Relaxed structures from a DFT study of randomly placed V atoms on Ru sites in Ru (P63/mmc); 12.0 per 100 lattice sites

They can include metastable forms, forms that only their symmetry keeps from distorting, and reference structures, such as a clean host or a free molecule. Many lattices were held, and may come from another functional. Learned potentials proposed many of the starting structures, and made any amorphous part.

A periodic cell (169 Ru and 23 V atoms), relaxed in PBEsol with the lattice free:
192
Lattice="5.3578 -9.2866 -8.4926 10.7177 0.0052 8.4882 -5.3644 -9.2876 8.4895" pbc="T T T"
V 6.683 -8.523 -5.352
Ru 5.357 -10.828 -5.311
Ru 4.028 -8.519 -5.307
Ru 2.671 -12.375 -3.194
Ru 5.361 -12.379 -3.199
Ru 9.388 -10.075 -3.189
Ru 4.036 -10.049 -3.172
Ru 6.729 -10.02 -3.206
V 8.076 -7.767 -3.17
Ru 2.68 -7.739 -3.189
Ru 5.399 -7.732 -3.191
Ru 4.025 -5.422 -3.171
Ru 2.677 -15.468 -1.065
Ru 4.011 -13.152 -1.051
Ru 6.697 -13.154 -1.066
Ru 2.678 -10.85 -1.063
Ru 5.351 -10.826 -1.062
Ru 8.028 -10.846 -1.063
V 10.668 -10.843 -1.084
Ru 1.328 -8.518 -1.058
Ru 4.018 -8.52 -1.056
Ru 2.676 -6.189 -1.067
Ru 5.363 -6.191 -1.056
Ru 8.035 -6.212 -1.071
V 1.34 -3.87 -1.064
Ru 4.011 -3.884 -1.073
Ru 1.331 -13.135 -1.048
V 6.679 -8.522 -1.001
Ru 9.365 -8.52 -1.047
V 12.044 -8.491 -0.981
Ru 6.689 -14.706 1.044
Ru 2.678 -12.374 1.045
V 4.013 -10.077 0.983
Ru 13.396 -7.74 1.048
Ru 0.009 -3.099 1.049
Ru 5.364 -3.11 1.039
Ru 1.336 -0.778 1.048
Ru -0.003 -17.027 1.061
Ru 2.671 -17.035 1.064
Ru 1.326 -14.7 1.06
Ru 4.018 -14.71 1.079
V 0.001 -12.395 1.117
Ru 5.347 -12.382 1.073
V 8.005 -12.372 1.052
V 10.744 -12.422 1.052
Ru 1.33 -10.063 1.064
Ru 6.677 -10.058 1.073
Ru 9.385 -10.106 1.053
Ru 12.029 -10.083 1.068
Ru 14.725 -10.047 1.063
Ru 2.682 -7.766 1.07
Ru 10.719 -7.756 1.076
Ru -0.004 -7.746 1.054
Ru 5.351 -7.749 1.079
Ru 8.027 -7.748 1.069
Ru 1.343 -5.41 1.056
Ru 4.021 -5.428 1.063
Ru 6.685 -5.421 1.082
Ru 9.379 -5.419 1.057
Ru 2.666 -3.098 1.066
Ru 4.005 -17.802 3.193
Ru 0.011 -15.479 3.175
Ru 2.673 -15.498 3.183
Ru 5.355 -15.486 3.198
Ru 8.051 -15.452 3.189
Ru -1.342 -13.165 3.178
Ru 1.342 -13.16 3.198
Ru 4.021 -13.158 3.193
Ru 6.705 -13.137 3.182
Ru 9.376 -13.135 3.159
Ru 12.052 -13.124 3.165
Ru -0.003 -10.845 3.166
Ru 2.69 -10.801 3.187
Ru 5.334 -10.819 3.188
Ru 8.03 -10.844 3.187
Ru 13.403 -10.833 3.182
Ru -1.349 -8.51 3.187
Ru 1.336 -8.525 3.188
V 3.991 -8.516 3.168
Ru 6.692 -8.515 3.172
Ru 9.381 -8.512 3.192
Ru 12.051 -8.51 3.177
Ru -0.004 -6.193 3.184
Ru 2.691 -6.208 3.182
V 5.343 -6.168 3.243
Ru 8.034 -6.186 3.18
Ru 10.717 -6.178 3.171
Ru 13.396 -6.186 3.183
Ru -1.34 -3.871 3.186
Ru 1.346 -3.871 3.164
Ru 4.031 -3.872 3.171
Ru 9.372 -3.869 3.171
V 6.72 -3.833 3.166
Ru 5.365 -1.557 3.172
Ru 2.68 -1.539 3.182
V 10.707 -10.813 3.27
V 8.04 -16.986 5.209
V 6.697 -0.814 5.206
Ru 5.401 -17.062 5.312
Ru 1.338 -14.715 5.313
V 4.052 -14.735 5.306
Ru 6.69 -14.682 5.314
V 9.402 -14.658 5.32
Ru 12.051 -14.684 5.3
Ru -2.695 -12.376 5.311
Ru 0 -12.392 5.292
Ru 2.688 -12.368 5.309
V 5.381 -12.404 5.307
Ru 8.048 -12.359 5.295
Ru 10.729 -12.381 5.306
Ru -1.353 -10.058 5.309
Ru 1.352 -10.056 5.319
Ru 6.675 -10.063 5.311
Ru 9.368 -10.046 5.307
Ru 12.062 -10.042 5.295
Ru 5.333 -7.757 5.295
Ru -2.688 -7.729 5.311
Ru -0.007 -7.741 5.294
Ru 2.689 -7.748 5.329
Ru 8.02 -7.728 5.299
Ru 10.719 -7.729 5.301
Ru -1.337 -5.409 5.315
Ru 1.333 -5.424 5.288
Ru 4.022 -5.423 5.291
Ru 6.687 -5.407 5.289
Ru 9.374 -5.407 5.295
Ru 12.059 -5.399 5.303
Ru 2.674 -3.094 5.318
Ru 5.381 -3.104 5.307
Ru 8.024 -3.095 5.309
Ru 10.718 -3.087 5.293
V 4.003 -10.072 5.353
V 10.71 -10.819 7.349
Ru 9.347 -17.793 7.406
Ru 5.358 -15.476 7.425
Ru 8.027 -15.482 7.425
Ru 10.698 -15.454 7.406
Ru 1.342 -13.16 7.433
Ru 4.02 -13.171 7.398
Ru 6.699 -13.157 7.428
Ru 9.382 -13.134 7.449
Ru -2.695 -10.838 7.416
Ru -0.01 -10.836 7.421
Ru 2.682 -10.831 7.428
Ru 5.353 -10.837 7.43
Ru 8.035 -10.833 7.43
Ru -4.034 -8.51 7.439
Ru -1.354 -8.517 7.429
Ru 1.346 -8.508 7.429
Ru 3.989 -8.51 7.446
Ru 6.691 -8.504 7.423
Ru 9.381 -8.501 7.433
Ru -0.007 -6.198 7.448
Ru 2.678 -6.196 7.446
V 5.357 -6.186 7.416
Ru 8.029 -6.187 7.438
Ru 10.712 -6.174 7.428
Ru 6.696 -3.85 7.417
Ru 9.378 -3.863 7.428
Ru 4.02 -3.839 7.424
Ru 7.98 -1.513 7.41
Ru 10.704 -1.536 7.414
Ru 9.38 -14.7 9.543
Ru 5.353 -12.385 9.532
Ru -1.359 -10.052 9.545
Ru 3.998 -10.059 9.532
Ru 9.382 -10.069 9.541
Ru -0.009 -7.735 9.532
Ru 5.363 -7.723 9.541
Ru 8.031 -7.732 9.538
Ru 4.033 -5.418 9.547
Ru 6.695 -5.416 9.549
Ru 9.38 -5.406 9.54
Ru 8.032 -3.068 9.547
Ru 6.691 -14.701 9.564
Ru 2.665 -12.394 9.561
Ru 8.034 -12.367 9.553
Ru 1.344 -10.069 9.552
Ru 6.701 -10.051 9.56
V 2.68 -7.719 9.557
Ru 1.348 -8.509 11.645
Ru 5.347 -6.178 11.648
Ru 6.695 -13.15 11.68
Ru 2.668 -10.824 11.66
Ru 5.361 -10.821 11.664
Ru 8.037 -10.83 11.662
Ru 4.012 -8.494 11.669
Ru 6.701 -8.502 11.681
Ru 8.045 -6.179 11.673
Ru 6.696 -10.056 13.798
Ru 3.986 -10.039 13.792
Ru 5.338 -7.716 13.795

A periodic cell (169 Ru and 23 V atoms), relaxed in PBEsol with the lattice free:
192
Lattice="-8.0409 9.2894 -4.2362 -2.6856 4.6476 12.7251 10.7325 9.2978 -0.0032" pbc="T T T"
Ru -6.708 8.523 -3.178
V -2.669 10.842 -3.158
Ru -5.352 10.85 -3.176
Ru -4.011 13.16 -3.204
Ru -1.327 13.17 -3.171
Ru 0.006 15.495 -3.184
Ru 2.689 15.496 -3.202
Ru 1.344 17.823 -3.195
Ru -4.024 5.409 -1.08
Ru 1.34 5.412 -1.08
Ru -5.358 7.744 -1.054
Ru -0.006 7.746 -1.061
Ru 2.68 7.747 -1.053
Ru -2.676 7.758 -1.068
Ru -6.702 10.062 -1.096
Ru 1.334 10.067 -1.052
Ru 4.026 10.066 -1.055
Ru -2.668 12.406 -1.055
Ru -0.015 12.401 -1.055
Ru 5.371 12.394 -1.067
Ru 8.052 12.382 -1.069
V -1.336 14.741 -1.115
Ru 1.342 14.705 -1.066
Ru 4.036 14.719 -1.052
Ru 0 17.042 -1.063
Ru 2.694 17.034 -1.051
Ru -1.337 5.418 -1.046
Ru -4.023 10.079 -1.044
Ru -1.348 10.054 -1.05
Ru 6.715 10.082 -1.047
Ru -5.339 12.386 -1.047
Ru 2.693 12.383 -1.045
Ru -1.336 3.868 1.021
Ru -2.686 6.195 1.045
V -6.684 8.48 0.981
V 5.34 10.844 1.018
V -5.372 10.878 1.006
V -2.656 10.86 1.012
V 5.377 15.422 1.041
Ru -0.008 1.558 1.054
Ru 1.334 3.875 1.064
Ru -0.021 6.19 1.066
Ru 2.676 6.2 1.06
Ru 5.376 6.203 1.059
Ru -4.02 8.543 1.054
V -1.337 8.465 1.122
Ru 1.329 8.526 1.058
Ru 4.031 8.519 1.068
Ru 6.704 8.521 1.06
Ru -7.967 10.813 1.082
Ru -0.015 10.835 1.065
Ru 2.69 10.846 1.076
V 8.07 10.856 1.109
Ru -6.694 13.143 1.058
Ru -4.013 13.168 1.054
V -1.317 13.184 1.125
Ru 1.336 13.169 1.062
Ru 4.015 13.152 1.075
Ru 6.709 13.153 1.072
Ru -2.664 15.468 1.051
Ru 0.003 15.476 1.057
Ru 2.708 15.507 1.064
Ru -1.316 17.807 1.075
Ru 1.364 17.798 1.061
V -1.355 5.437 3.13
Ru -5.417 7.747 3.145
Ru -0.002 3.096 3.186
Ru -4.033 5.43 3.19
Ru 1.332 5.422 3.166
Ru 4.025 5.417 3.169
Ru -0.014 7.713 3.201
Ru 2.672 7.748 3.188
Ru -2.714 7.775 3.17
Ru 5.38 7.764 3.166
Ru -4.045 10.081 3.156
Ru -1.373 10.069 3.185
Ru 1.315 10.055 3.182
Ru 4.032 10.068 3.19
Ru 6.708 10.085 3.182
Ru 9.406 10.071 3.193
Ru -8.016 12.373 3.175
Ru -2.682 12.38 3.197
Ru -0.013 12.384 3.174
Ru 2.675 12.38 3.197
Ru 5.378 12.376 3.166
Ru 8.05 12.409 3.18
V -5.337 12.456 3.248
Ru -4.019 14.71 3.18
Ru -1.338 14.716 3.177
Ru 1.345 14.72 3.178
Ru 4.029 14.721 3.186
Ru -2.673 17.046 3.183
Ru 0.013 17.034 3.185
V 2.647 16.985 3.241
Ru 1.374 19.357 3.189
V -6.707 10.069 3.307
Ru -1.302 3.877 5.314
Ru -2.665 6.196 5.304
Ru 2.686 6.201 5.3
V -4.075 8.538 5.318
V -1.346 8.524 5.255
Ru 1.336 8.514 5.319
Ru 4.033 8.528 5.301
Ru -8.047 10.841 5.33
Ru -5.373 10.847 5.313
Ru -2.693 10.823 5.295
Ru 0 10.834 5.321
Ru 2.691 10.85 5.31
V 8.07 10.849 5.269
Ru 5.376 10.858 5.292
Ru -9.373 13.174 5.326
Ru -6.703 13.163 5.299
Ru -4.027 13.177 5.326
Ru -1.338 13.168 5.291
Ru 1.349 13.164 5.311
Ru 4.022 13.161 5.306
Ru 6.712 13.167 5.317
Ru -5.365 15.492 5.331
Ru -2.681 15.498 5.304
Ru 0.008 15.486 5.305
Ru 2.679 15.484 5.341
Ru 5.382 15.503 5.272
Ru -4.015 17.825 5.307
Ru -1.333 17.811 5.314
Ru 1.34 17.809 5.305
Ru 4.021 17.818 5.304
Ru 0.014 20.139 5.278
V 0.036 6.134 5.365
Ru -1.332 5.43 7.424
Ru 1.358 5.437 7.429
Ru -5.366 7.736 7.447
Ru -2.674 7.754 7.393
Ru 0.014 7.753 7.422
Ru 2.685 7.757 7.418
Ru -1.345 10.044 7.413
Ru -6.706 10.062 7.429
Ru -4.015 10.059 7.446
Ru 1.335 10.067 7.413
Ru 4.035 10.086 7.434
Ru 6.723 10.072 7.415
Ru -8.041 12.401 7.439
Ru -5.362 12.402 7.426
Ru -2.68 12.387 7.427
Ru 0.001 12.384 7.421
V 2.693 12.398 7.423
Ru 5.374 12.393 7.411
Ru 8.059 12.388 7.419
Ru -6.696 14.726 7.434
Ru -4.029 14.728 7.444
Ru -1.346 14.713 7.425
Ru 1.348 14.719 7.437
Ru 4.025 14.727 7.431
Ru 6.712 14.725 7.413
Ru -5.381 17.041 7.41
Ru -2.676 17.044 7.432
Ru 0.001 17.028 7.438
Ru 2.68 17.031 7.426
Ru -1.332 19.354 7.42
Ru 1.342 19.365 7.442
Ru 0.004 21.695 7.426
Ru -0.001 6.195 9.529
V -4.024 8.517 9.49
Ru -1.354 8.536 9.542
Ru -5.369 10.833 9.545
Ru -2.678 10.836 9.55
Ru 0 10.839 9.537
Ru 2.695 10.846 9.547
Ru 5.365 10.85 9.537
Ru -6.692 13.173 9.507
Ru -1.339 13.169 9.537
Ru 1.354 13.158 9.536
Ru 4.016 13.162 9.53
Ru 6.712 13.176 9.534
Ru -2.684 15.5 9.54
Ru 0 15.493 9.541
Ru 1.34 17.807 9.537
Ru 4.029 17.807 9.543
Ru -2.688 6.193 9.553
V 1.335 8.524 9.553
Ru -8.047 10.835 9.551
Ru -4.036 13.159 9.566
V 2.678 15.476 9.58
Ru 5.375 15.489 9.552
Ru -1.338 17.811 9.559
V -1.344 5.421 11.648
Ru 2.682 12.408 11.641
Ru -2.676 7.751 11.664
Ru -0.005 7.753 11.676
Ru 1.331 10.068 11.653
Ru 4.023 10.075 11.678
Ru 5.361 12.402 11.658
Ru 6.705 14.72 11.653

A periodic cell (169 Ru and 23 V atoms), relaxed in PBEsol with the lattice free:
192
Lattice="1.3405 -2.3288 12.7254 -12.0645 -6.9701 0.0032 6.7013 -11.6127 -4.2359" pbc="T T T"
Ru -5.361 -17.025 -3.167
Ru -2.69 -17.043 -3.162
Ru -4.029 -14.715 -3.193
Ru -1.331 -14.716 -3.162
Ru 1.33 -14.704 -3.162
V 0.007 -12.421 -3.208
Ru 5.346 -12.377 -3.17
Ru 4.008 -10.063 -3.189
Ru 2.679 -12.354 -3.139
Ru -4.022 -17.812 -1.05
Ru -2.689 -15.498 -1.052
Ru -0.007 -15.479 -1.066
V -5.348 -15.435 -1.056
Ru -4.037 -13.16 -1.054
Ru -1.34 -13.162 -1.061
Ru -6.697 -13.147 -1.05
Ru 4.044 -13.141 -1.061
V 2.625 -10.855 -1.071
Ru -8.034 -10.843 -1.067
Ru -2.683 -10.82 -1.058
Ru -0.002 -10.848 -1.065
V 5.365 -10.827 -1.086
Ru -4.022 -8.514 -1.063
Ru -1.333 -8.517 -1.059
Ru 4.019 -8.526 -1.069
Ru -0.002 -6.182 -1.067
Ru 2.682 -6.192 -1.064
Ru 1.346 -3.873 -1.061
Ru 1.326 -13.171 -1.03
Ru -5.357 -10.847 -1.042
Ru -6.697 -8.516 -1.04
Ru 1.343 -8.508 -1.032
Ru -2.676 -6.188 -1.048
Ru -5.371 -17.044 1.049
Ru 4.017 -10.091 1.05
Ru -2.691 -17.048 1.075
Ru -6.697 -14.726 1.079
Ru -4.04 -14.723 1.059
Ru -1.335 -14.717 1.068
Ru 1.336 -14.718 1.094
Ru -8.038 -12.375 1.051
V -5.361 -12.42 1.053
Ru -2.689 -12.39 1.079
Ru -0.003 -12.399 1.05
Ru 2.658 -12.37 1.066
Ru -9.384 -10.062 1.062
Ru -6.695 -10.068 1.067
Ru -1.343 -10.063 1.063
Ru 1.348 -10.053 1.103
V -4.01 -10.048 1.066
Ru -10.73 -7.731 1.06
Ru -8.038 -7.747 1.064
Ru -5.358 -7.745 1.069
Ru -2.672 -7.743 1.081
Ru -0.002 -7.734 1.067
Ru 2.688 -7.749 1.075
Ru -6.698 -5.42 1.058
Ru -4.018 -5.418 1.066
Ru -1.342 -5.419 1.09
Ru 1.346 -5.426 1.076
Ru -2.685 -3.087 1.052
Ru -0.005 -3.093 1.072
V 5.332 -12.405 1.154
V 1.337 -13.166 3.132
V -2.676 -6.172 3.103
Ru -4.022 -17.824 3.196
Ru -1.349 -17.812 3.188
Ru -5.36 -15.482 3.17
Ru -2.685 -15.507 3.191
Ru 0.008 -15.467 3.191
Ru 2.667 -15.492 3.196
Ru -6.697 -13.161 3.194
Ru -4.026 -13.177 3.177
Ru -1.336 -13.173 3.2
Ru 4.031 -13.169 3.196
Ru 6.691 -13.187 3.188
Ru 5.359 -10.856 3.178
Ru -8.027 -10.836 3.17
Ru -5.355 -10.84 3.169
Ru -2.69 -10.822 3.168
Ru -0.004 -10.839 3.18
Ru 2.679 -10.847 3.187
Ru -9.386 -8.512 3.191
Ru -6.686 -8.523 3.182
Ru -4.007 -8.5 3.19
Ru -1.352 -8.515 3.202
V 1.335 -8.508 3.18
Ru 4.011 -8.529 3.187
Ru -8.037 -6.195 3.185
Ru -5.352 -6.196 3.192
Ru 0.012 -6.19 3.19
Ru 2.674 -6.198 3.182
Ru -4.015 -3.87 3.183
Ru 1.349 -3.87 3.175
Ru -1.34 -3.848 3.206
Ru 0 -1.533 3.189
V 0.031 -3.145 5.225
Ru -4.011 -19.363 5.316
Ru -5.357 -17.037 5.305
V -2.688 -17.048 5.286
Ru 0.01 -17.039 5.297
Ru -6.701 -14.713 5.313
Ru -4.025 -14.733 5.321
Ru -1.34 -14.706 5.297
Ru 4.032 -14.74 5.301
Ru -8.036 -12.387 5.306
Ru -5.363 -12.395 5.285
Ru -2.682 -12.386 5.32
Ru 0.001 -12.417 5.298
Ru 2.663 -12.415 5.298
Ru 5.352 -12.411 5.304
Ru -9.382 -10.065 5.304
Ru -6.7 -10.078 5.321
Ru -4.016 -10.069 5.295
Ru -1.348 -10.07 5.294
Ru 1.358 -10.074 5.316
Ru 4.014 -10.074 5.293
Ru -10.729 -7.756 5.291
Ru -8.046 -7.751 5.3
Ru 2.675 -7.759 5.3
Ru -5.358 -7.737 5.311
Ru 0.005 -7.735 5.296
Ru -6.697 -5.418 5.295
Ru -4.002 -5.444 5.298
Ru -1.331 -5.43 5.31
Ru 1.328 -5.424 5.302
Ru -2.673 -3.099 5.304
V 1.333 -14.723 5.41
V -2.682 -7.747 5.366
Ru -4.025 -17.81 7.443
Ru -1.358 -17.823 7.414
Ru -5.367 -15.475 7.413
Ru -2.693 -15.496 7.438
Ru -0.002 -15.5 7.429
Ru 2.68 -15.512 7.444
V -6.692 -13.169 7.385
Ru -4.022 -13.185 7.427
V -1.364 -13.183 7.376
Ru 1.294 -13.185 7.441
Ru 4.015 -13.177 7.442
Ru 6.686 -13.169 7.434
Ru -0.001 -10.855 7.443
V 2.706 -10.864 7.353
Ru -8.034 -10.845 7.427
Ru -5.365 -10.846 7.426
Ru -2.662 -10.838 7.419
Ru 5.345 -10.844 7.4
Ru -9.392 -8.521 7.425
Ru -6.7 -8.529 7.424
Ru -4.016 -8.521 7.429
Ru -1.343 -8.524 7.436
Ru 1.348 -8.535 7.413
Ru 4.018 -8.506 7.438
Ru -5.353 -6.201 7.427
Ru -2.661 -6.187 7.424
Ru -0.007 -6.171 7.435
Ru 2.679 -6.209 7.43
Ru 1.318 -3.88 7.418
V -1.344 -3.842 7.414
Ru -5.371 -17.043 9.55
Ru -1.33 -14.684 9.546
Ru -8.029 -12.413 9.538
Ru -5.367 -12.407 9.525
Ru -6.698 -10.086 9.548
Ru -4.023 -10.084 9.543
Ru -1.337 -10.08 9.548
Ru -8.055 -7.752 9.545
Ru -2.673 -7.75 9.537
Ru -5.371 -7.747 9.547
Ru 2.688 -7.747 9.541
Ru -4.042 -5.427 9.543
Ru 1.336 -5.416 9.544
Ru -0.017 -3.134 9.545
V -6.701 -14.729 9.593
Ru -4.022 -14.715 9.56
Ru -2.661 -12.383 9.559
V 0.007 -12.379 9.605
Ru 2.678 -12.36 9.553
Ru -9.388 -10.069 9.553
Ru 3.999 -10.08 9.558
V 1.337 -10.006 9.608
Ru -0.013 -7.74 9.551
V -1.33 -5.452 9.587
Ru -9.382 -8.524 11.647
Ru -2.667 -6.182 11.649
Ru -8.038 -10.848 11.678
Ru -6.704 -8.53 11.666
Ru -4.021 -8.524 11.665
Ru -5.362 -6.197 11.659
Ru 0.002 -6.176 11.677
V -1.341 -3.853 11.72
Ru 1.34 -3.882 11.663
